1L-In2Se3-tet/1L-GeSe; r²SCAN+rVV10; binding energy E_b: 16.03 meV/Å²; interlayer distance: 3.375 Å; interface dipole Δ: -0.058 eV
film of VPt on GaP(100); r2SCAN meta-GGA; interface energy per unit area: 0.82 J m-2
SrBi2O4(100)/Cu2GeS3(010); r²SCAN+rVV10; work of separation W_sep: 0.53 J m-2; shortest film–substrate distance: 1.78 Å; interface dipole Δ: -1.72 eV
PbTe(110)/SmSF(001); r²SCAN+rVV10; work of separation W_sep: 0.40 J m-2; shortest film–substrate distance: 3.03 Å; interface dipole Δ: -0.27 eV
amorphous Zn0.7Zr0.3O0.79N0.34 on GaN; r²SCAN with hybrid band edges (remark: a learned potential made the glass; this method failed a lab check: barrier for electrons); conduction band offset of the insulator with respect to the semiconductor: -0.033 eV
Fm-3m Rh2P(110) on Cmcm ScSi(010); r²SCAN+rVV10; work of separation W_sep: 3.40 J m-2; shortest film–substrate distance: 2.39 Å; contact potential: 2.23 eV
Pm-3m ScPd3(100) on F-43m SiC(110); r²SCAN+rVV10; shortest film–substrate distance: 2.12 Å; interface dipole Δ: -0.62 eV
film of GdSi on GaP(100); r²SCAN with HSE06 band edges (remark: this method failed a lab check: a barrier's change between two contacts on one III–V crystal; this method failed a lab check: a barrier's change between two nitrides or other such compounds on Si or Ge; 4f levels left out); electron injection barrier: 0.83 eV; hole injection barrier: 1.40 eV